Within DFT-PBEsol, rhombohedral ordered PbZr₀.₅Ti₀.₅O₃ (space group R3m, no. 160) is found to have a formation enthalpy of -2.49 eV atom⁻¹. KLaHf2O6 (space group P4/mmm) was studied in DFT-PBE (remark: doubtful), where its direction-averaged hole mass mh (harmonic mean) equals 1.627 m₀. Within DFT-PBEsol, tetragonal PbCaGe₂O₆ (space group P4/mmm, no. 123) is found to have an atomic volume of 10.9 Å3/atom. Within MACE-MPA-0 (machine-learned potential), orthorhombic ordered Hf₀.₇₅Zr₀.₂₅O₂ (space group Amm2, no. 38) (+3% uniaxial strain along [001], other dimensions held) is found to have an energy difference ΔE with respect to the unstrained lattice of 7.646 meV per atom and a uniaxial stress σ (positive in tension) of 6.746 GPa.